Ge3Si3N8 (P-6), -2% biaxial strain parallel to (0001) by PET-OMat-S (machine-learned potential) => strain energy 13.08 meV/atom, mean in-plane normal stress in the tension-positive convention -9.142 GPa
alpha-quartz SiO2 (P3221), -1.5% biaxial strain parallel to (0001) by Tersoff (force field) => strain energy 2.040 meV/atom, mean in-plane normal stress in the tension-positive convention -1.593 GPa
half-Heusler ZrNiSn, +2% biaxial strain parallel to (001) by DFT (LDA) => strain energy 13.34 meV/atom, mean in-plane normal stress in the tension-positive convention 5.720 GPa
HfCrFe2 intermetallic (P4/mmm), -2.4% uniaxial strain parallel to [001] by PET-MAD-S 1.6 (machine-learned potential) => strain energy 6.743 meV/atom, uniaxial tensile stress (negative in compression) -6.641 GPa
GaN (gallium nitride), +2% biaxial strain parallel to (0001) by DFT-PBEsol => strain energy 11.45 meV/atom, mean in-plane normal stress in the tension-positive convention 7.946 GPa
HgZn3S2Te2 (P3m1), -3% biaxial strain in the (0001) plane, other dimensions held by DFT-PBEsol => strain energy 20.20 meV/atom, mean in-plane normal stress in the tension-positive convention -4.433 GPa
InAl2P3 (Pmm2), +3% uniaxial strain along [010], other dimensions held by DFT (r2SCAN) => strain energy 9.181 meV/atom, uniaxial tensile stress (negative in compression) 4.353 GPa
Pb2ZrTiO6 (I4mm), -2.4% biaxial strain in the (001) plane by DFT-PBEsol => strain energy 9.320 meV/atom, mean in-plane normal stress in the tension-positive convention -3.850 GPa
CoCr2O4 (F-43m), -2.25% biaxial strain in the (111) plane, other dimensions held by rigid-ion Morse (force field) => strain energy 14.85 meV/atom, mean in-plane normal stress in the tension-positive convention -10.57 GPa
CuPt-ordered In2PAs, +2% biaxial strain parallel to (0001) by DFT-PBEsol => strain energy 7.404 meV/atom, mean in-plane normal stress in the tension-positive convention 2.362 GPa
TiNb (Cmmm), +3% biaxial strain in the (010) plane, other dimensions held by PET-MAD-S 1.6 (machine-learned potential) (remark: doubtful: it relaxed to a cell whose proportions differ from the given one's by over 8%) => strain energy 24.13 meV/atom, mean in-plane normal stress in the tension-positive convention 7.089 GPa
MoSe2 (molybdenum selenide), two-dimensional crystal, biaxial in-plane strain ε = +1% by GFN1-xTB (tight binding) => strain energy 1.913 meV/atom, mean in-plane stress (σxx + σyy)/2 (negative in compression) 0.923 N/m
Ir3Pt intermetallic (Cmmm), +1.6% uniaxial strain parallel to [100] by PET-OMAD-S (machine-learned potential) => strain energy 5.044 meV/atom, uniaxial tensile stress (negative in compression) 6.910 GPa
InAs (indium arsenide), ε_biax = +2.25% in the (110) plane, all other strains zero by DFT (r2SCAN) => strain energy 11.36 meV/atom, mean in-plane normal stress in the tension-positive convention 2.733 GPa
hexagonal La2O3 (P-3m1), +1.5% uniaxial strain along [1-100], other dimensions held by DFT (LDA) => strain energy 2.495 meV/atom, uniaxial tensile stress (negative in compression) 3.332 GPa
W2S3Se (Pmm2), +2% uniaxial strain along [001] by GFN1-xTB (tight binding) => strain energy 3.968 meV/atom, uniaxial tensile stress (negative in compression) 3.567 GPa
La3Ag3Si2Ge (P-6), -0.5% biaxial strain parallel to (0001) by DFT (r2SCAN) => strain energy 0.500 meV/atom, mean in-plane normal stress in the tension-positive convention -0.594 GPa
Sr2HfTiO6 (strontium hafnium titanium oxide) (I4/m), +2% biaxial strain parallel to (110) by DFT-PBEsol => strain energy 11.37 meV/atom, mean in-plane normal stress in the tension-positive convention 7.143 GPa
Mo3WSi8 (molybdenum tungsten silicide) (Immm), ε_biax = +1.5% in the (010) plane, all other strains zero by CHGNet 0.3.0 (machine-learned potential) => strain energy 6.676 meV/atom, mean in-plane normal stress in the tension-positive convention 4.684 GPa
Ga3AlP3As (Cm), +1.5% uniaxial strain along [010] by MACE-MPA-0 (machine-learned potential) => strain energy 1.664 meV/atom, uniaxial tensile stress (negative in compression) 1.647 GPa
Co2NiAl (I4/mmm), +2.25% shear strain between [100] and [001] by PET-OMat-S (machine-learned potential) => strain energy 2.200 meV/atom, τ 2.752 GPa
CsAg3O2 (cesium silver oxide) (P-3m1), -0.8% biaxial strain parallel to (0001) by DFT-PBE => strain energy 0.483 meV/atom, mean in-plane normal stress in the tension-positive convention -0.310 GPa
alpha-BiB3O6, -0.8% uniaxial strain parallel to [001] by DFT-PBEsol => strain energy 0.442 meV/atom, uniaxial tensile stress (negative in compression) -0.969 GPa
K3TaO8 (potassium tantalum oxide) (I-42m), -1.6% biaxial strain parallel to (001) by PET-OMAD-S (machine-learned potential) => strain energy 2.368 meV/atom, mean in-plane normal stress in the tension-positive convention -1.663 GPa